{"compound": "Si-terminated hexagonal MoSi2(10-11) slab with F in a subsurface interstitial position", "system": "least tightly bound of 4 adsorbed F per cell (5.6 per nm²), incorporated at its most favorable site up to 2.15 Å into the slab, with the others kept on the surface", "method": "rev-vdW-DF2", "remark": "this method missed its lab check on pure metals; metastable, as a structure with a displaced host atom lies lower", "E_rel with respect to F_ads [eV]": 4.61}